NbMoRu [P4/nmm] | LDA | density of states within about 0.2 eV of the Fermi energy 0.782 states/eV per atom